Computed values

Ga₂InAuLa (Imm2) was studied in DFT-PBEsol, where its E_f equals -0.64 eV per atom.